DFT results

rev-vdW-DF2 run on conversion of adsorbed (CH₃)₂NNH₂ to adsorbed CH₃N(CH₂)NH₂ plus adsorbed hydrogen on Ru(0001) covered beforehand by 1.3 COD per nm², 1.59 nm² cell, cod: 1,5-cyclooctadiene (remark: this method missed its lab check on clean surfaces' barriers) finished: reaction barrier measured from the adsorbed reactant = 0.62 eV